DFT results

monoclinic Sb$_8$Te$_3$ [C2/m, No. 12], neutral vacancy on the antimony sublattice (site 2 of 4), 33-atom host supercell
functional: HSE06+D3(BJ)
N(E) within ~0.4 eV of E$_F$: 0.240 states/eV per atom

ZrTaW2C4 [P21/m]
functional: DFT (PBEsol)
Debye temperature from elastic constants: 576.8 K

LaPd5Ag2 [I4/mmm], (100) surface, 10.4 Å film
functional: DFT (PBEsol)
remark: doubtful
N(E) within ~0.2 eV of E$_F$: 0.367 states/eV per atom

monoclinic MgCd$_3$Zn$_2$O$_6$ [Pm, No. 6], zinc-site aluminum (site 1 of 2), 1 out of 4
functional: r²SCAN+rVV10
remark: doubtful: it includes the strain energy of another functional's geometry
ΔE$_{sub}$: -3.42 eV